tetragonal ZrHf4N4 (I4/m, no. 87); DFT (PBEsol); calculated band gap: 0.00 eV
trigonal ordered InSi0.5Ge0.5O3 (P31m, no. 157); r2SCAN meta-GGA; formation energy: -1.92 eV/atom
triclinic Zn2Cd2Mg2Se3S3 (P1, no. 1); DFT (PBEsol); formation energy: -0.88 eV/atom
Pb2CGe (P3m1); HSE06 hybrid DFT; formation energy: 1.09 eV/atom